Crystal; Symmetry; System; Method; Remark; Result
NbS; P63/mmc; started as wurtzite; r²SCAN; doubtful; DOS within ~0.2 eV of E_F 1.063 states/eV per atom
MgScInZn; Pmmm; -; r²SCAN; -; "DOS within ~0.2 eV of E_F 0.454 states/eV per atom; average band velocity magnitude at E_F 6.785 10⁵ m/s; free-carrier plasma energy averaged over all directions 5.580 eV; ⟨ρλ⟩ (orientational average) 11.91 10⁻¹⁶ Ω m²"
Pt₂Si; I4/mmm; uniaxially strained by +1% along [001]; HSE; -; calculated E_gap 0.00 eV
HgF2; Fm-3m; -; GW (G₀W₀@PBE); -; calculated lowest direct bandgap 2.680 eV
MgSc2HfO6; R3; -; GGA-PBEsol; -; "elastic stiffness c33 245.8 GPa; elastic stiffness c44 80.16 GPa; Poisson's ratio from the Hill-averaged bulk and shear moduli 0.297; polycrystalline longitudinal sound velocity 7.032 km/s; transverse sound velocity v_t of the polycrystalline aggregate 3.781 km/s; Debye temperature from elastic constants 557.3 K"
Ga2In2Te5Se; Cm; -; PET-OMat-S+D3(BJ) (machine-learned potential); -; "Voigt–Reuss–Hill shear modulus 11.03 GPa; VRH Young's modulus 29.33 GPa; Poisson's ratio from the Hill-averaged bulk and shear moduli 0.330"
Al₃InSe₄; P6₃mc; -; LDA; doubtful: it includes the strain energy of another functional's geometry; formation energy -0.62 eV atom⁻¹
Ga₃CuNi₂; P-3m1; -; mBEEF; -; volume 12.3 A^3/atom
AlTa₄Ge; I422; -; rSCAN; -; DOS within ~0.4 eV of E_F 0.573 states/eV per atom
AuYSi; P-6m2; -; SevenNet-l3i5 (machine-learned potential); -; "elastic stiffness c44 37.95 GPa; Poisson's ratio from the Hill-averaged bulk and shear moduli 0.331; polycrystalline longitudinal sound velocity 3.963 km/s; transverse sound velocity v_t of the polycrystalline aggregate 1.993 km/s; Debye temperature from elastic constants 242.5 K"
PdRh₂Ti; P4/mmm; -; r2SCAN-L; -; "DOS within ~0.2 eV of E_F 0.886 states/eV per atom; average band velocity magnitude at E_F 3.722 10⁵ m/s"
GaInCdSe₂Te₂; C2; +2.4% strain along [001], no Poisson relaxation; HSE; -; calculated E_gap 1.72 eV
W₂O₂Cl₃F₃; Pm; -; r²SCAN; doubtful: it includes the strain energy of another functional's geometry; mixing energy relative to WOF₃ and WOCl₃ in the Cmcm structure -55.80 meV per atom
CdB₂GeO₆; R-3; -; r2SCAN+rVV10; -; formation energy -2.19 eV atom⁻¹
La2BiAs; R-3m; -; r²SCAN; -; DOS within ~0.2 eV of E_F 0.090 states/eV per atom
AuAgIn; F-43m; -; BEEF-vdW; -; volume 24.1 A^3/atom